First-principles data

Task: estimate the DFT (PBE) result for As substituting for Ge in SnGe [P4/nmm] (1 in 16).
Answer: DOS near EF (about ±0.4 eV) 0.538 states/eV per atom

Q: What does DFT (PBEsol) give for hexagonal nickel monosulfide?
A: The a-axis length is 3.406 Å, the unit cell dimension c is 5.075 Å, the density ρ is 5.912 g/cc, the mean nearest-neighbour (NN) spacing is 2.340 Å and the minimum distance between any two atoms is 2.340 Å.
As measured, it has a = 3.42, c = 5.3 Å (β, B8) and a density of 5.5 g/cm³ (NiAs type).

Q: What does MS2 give for germanium at the silicon position in AsMoSi [P4/nmm, tetragonal] (substitution level 1/8)?
A: The DOS near EF (about ±0.4 eV) is 0.511 states/eV per atom.

Task: estimate the DFT-LDA result for ordered BiOI0.75Br0.25 [Pm, monoclinic] (remark: doubtful: it includes the strain energy of another functional's geometry).
Answer: formation enthalpy -1.08 eV atom⁻¹